r2SCAN ΔSCF on HSE06 geometries run on SiO2 on Si(001), added In atom (bonded to 1 H at 1.98 Å and 3 Si at 2.50 to 2.53 Å; 3.9 Å into the Si from the interface) at In on Si's site with added H (charge 0; 3.2 Å into the Si from the interface) in a stack (remark: atoms' shifts narrowly missed their lab check; one small model of the interface) finished: difference of the In 3d binding energy from that of gaseous InCl3 (the solid's counted from the valence band maximum of Si, and the gas's from the vacuum level) = -9.44 eV